- (010) Ca2AlGeAs surface (P2_1/m, #11), 8.5 Å film: HSEsol computed smallest direct gap 0.926 eV
- B1 PbS, Nb_Pb center, 1 in 16: optB88-vdW net spin moment of the cell 2.92 μB, largest spin moment on one atom 2.137 μB